DFT results

We ran ωB97X-D3(BJ) on the pre-reaction complex of the gas-phase protolysis RuClF₄ + HCl → RuCl₂F₃ + HF (spin-3/2 state) and found that its Ru-F distance (bond that the reaction breaks) is 1.85 Å, its Ru-F Mayer bond order (bond that the reaction breaks) is 0.82, its H-Cl distance (bond that the reaction breaks) is 1.29 Å, its H-Cl Mayer bond order (bond that the reaction breaks) is 0.94, its Ru-Cl distance (bond that the reaction forms) is 2.61 Å and its Ru-Cl Mayer bond order (bond that the reaction forms) is 0.41.